Computed values

tetragonal Cd₄MnTe₅ in I4̄, point defect V_Te× (next to 4 Cd), 30-atom cell, from the pure elements | GGA-PBEsol | E_f: 2.50 eV
SnGeSi4N8 in R3m, neutral N vacancy (next to 3 Si and 1 Sn), 28-atom cell, from the pure elements | GGA-PBEsol (remark: doubtful: it includes the strain energy of another functional's geometry) | E_f: 3.25 eV
trigonal CaMg₂Bi₂ in P3̄m1, point defect V_Bi×, 30-atom cell, from the pure elements | SevenNet-0 (machine-learned potential) | E_f: 1.98 eV
tetragonal Na₂HgO₂ in I4/mmm, point defect Fᵢ×, 25-atom cell, from the pure elements | GGA-PBEsol (remark: doubtful: it includes the strain energy of another functional's geometry) | E_f: -2.38 eV